Computed values

Q: What does r2SCAN+SOC give for the point defect Cd$_{\mathrm{Ag}}$ (site 3 of 7) in Ag$_{7}$Al$_{3}$ [Pm] (sublattice concentration 1/28) (remark: doubtful: it includes the strain energy of another functional's geometry)?
A: The substitutional energy is -0.06 eV.

Task: estimate the optB88-vdW result for Ti$_{2}$TaAl$_{9}$ [C2/m] (remark: doubtful: it includes the strain energy of another functional's geometry).
Answer: E$_{form}$ -0.38 eV/atom

Task: estimate the DFT (r2SCAN) result for the point defect v$_{\mathrm{Sc}}$[0] in Sc$_{2}$IrCo [P4/mmm] (vs. pure elements, 32 atoms/cell).
Answer: defect formation energy 4.83 eV

Task: estimate the SG4 result for a thin film exposing the (100) face of YRh$_{2}$B$_{2}$C (thickness: approx. 8 Å).
Answer: work function 4.29 eV

Q: What does HSE03 give for the point defect v$_{\mathrm{Ca}}$[0] (8-fold site) in Ca$_{3}$MgAg$_{2}$ [P4/mmm] (24-atom supercell)?
A: The density of electronic states g(E) within roughly 0.4 eV on either side of the Fermi level is 0.609 states/eV per atom.

Task: estimate the DFT-PBEsol result for B19 NbPt(100) (film thickness 11.5 Å).
Answer: density of electronic states g(E) within roughly 0.2 eV on either side of the Fermi level 0.961 states/eV per atom

Q: What does CAM-B3LYP give for the point defect S$_{\mathrm{I}}$ in Sr$_{2}$OI$_{2}$ [Ibam] (sublattice concentration 1/12)?
A: The computed energy gap between occupied and unoccupied states is 4.878 eV, the total magnetic moment per cell is 1 μB and the largest local spin magnetic moment μ$_{spin}$ is 0.709 μB.

Task: estimate the DFT (LDA) result for ZrTi2AgN [P4/mmm] (remark: doubtful: it includes the strain energy of another functional's geometry).
Answer: E$_{form}$ -0.96 eV/atom

Q: What does DFT (r2SCAN) give for Cs$_{2}$KNiF$_{6}$(110) [Fm-3m] (film thickness 9.4 Å) (remark: doubtful: the reference from which the result counts may be unsound)?
A: The surface energy σ is 0.19 J/m².

Task: estimate the DFT (r2SCAN) result for the point defect Li$_{\mathrm{Zn}}$ (next to 2 Au, 6 Mg and 2 Zn) in Mg$_{3}$Au$_{2}$Zn$_{4}$ [C2/m] (sublattice concentration 1/16).
Answer: cell parameter a 12.82 Å, b lattice parameter 4.293 Å, cell parameter along the c axis 6.088 Å, doped-site bond distance d$_{avg}$, averaged over the 10 nearest neighbours 2.894 Å and relative variation of the volume per atom -0.206 %

Experiment gives Ta0.8Zr0.2C (alloy) a work function of 4.01 eV (polycrystal, 1800 K, effective work function for A = 120 A/cm2/K2, vacuum hot-pressed, thermionic emission).
Q: What does DFT (r2SCAN) give for ZrTa$_{4}$C$_{5}$(001) [I4/mmm] (film thickness 11.2 Å)?
A: The work function is 3.49 eV.

Task: estimate the DFT-PBEsol result for Mn substituting for Pt in TaPtCuZn [F-43m] (1 in 8).
Answer: density of electronic states g(E) within roughly 0.4 eV on either side of the Fermi level 0.518 states/eV per atom